{"compound": "monoclinic Ca2Pd2Zn3", "space_group": "No. 12", "method": "r²SCAN", "interband ε2 (0.5 eV)": 79, "interband ε2 (0.75 eV)": 55, "interband ε2 (1 eV)": 40, "interband ε2 (1.25 eV)": 24, "interband ε2 (1.5 eV)": 15, "interband ε2 (2 eV)": 7.4}
{"compound": "Ag6In3Al", "space_group": "P21/m", "method": "r²SCAN", "mean Bader basin volume (Ag) [Å³]": 19.2, "mean Bader basin volume (In) [Å³]": 20.2, "mean Bader basin volume (Al) [Å³]": 12.3}
{"compound": "orthorhombic BaSrRh2In4", "space_group": "No. 38", "method": "r²SCAN", "electrons per atom (filled shells, In 5p)": 2.2, "band centre from the Fermi level (filled shells, In 5p) [eV]": -2.48}
{"compound": "HfZrNiCu", "space_group": "Amm2", "method": "r²SCAN", "mean Bader charge (Hf) [e]": 1.41, "mean Bader charge (Zr) [e]": 1.42, "mean Bader charge (Ni) [e]": -1.48, "mean Bader charge (Cu) [e]": -1.35}
{"compound": "high tridymite (SiO2)", "expt.": "refractive index 1.47 (tridymite, mean index, high-temperature form); SiO2 (quartz, P3121): size of the birefringence 0.00903 (single crystal, at 656 nm); SiO2 (α-quartz, P3121): electronic permittivity 2.4", "method": "r2SCAN shifted to the HSE06 gap", "refractive index at long wavelengths": 1.40, "electronic permittivity": 1.97, "refractive index at 589 nm": 1.41, "birefringence at long wavelengths": 0.000, "birefringence at 589 nm": 0.000, "Abbe number": 88}
{"compound": "orthorhombic La6MgIn5", "space_group": "No. 65", "method": "r²SCAN", "mean Bader basin volume (La) [Å³]": 27.1, "mean Bader basin volume (Mg) [Å³]": 24.0, "mean Bader basin volume (In) [Å³]": 37.3}
{"compound": "triclinic C24H26N4O6S2", "space_group": "No. 2", "method": "r2SCAN+rVV10", "energy above hull [meV/atom]": 179, "cohesive energy [eV/atom]": 4.90, "density [g/cm³]": 1.54}
{"compound": "double perovskite La2MnCrO6", "method": "r2SCAN+U", "electrons per atom (filled shells, La 5d)": 1.1, "band centre from the valence band top (filled shells, La 5d) [eV]": -4.07, "electrons per atom (filled shells, La 4f)": 0.2, "band centre from the valence band top (filled shells, La 4f) [eV]": -3.09, "electrons per atom (filled shells, Mn 3d)": 4.9, "band centre from the valence band top (filled shells, Mn 3d) [eV]": -4.28}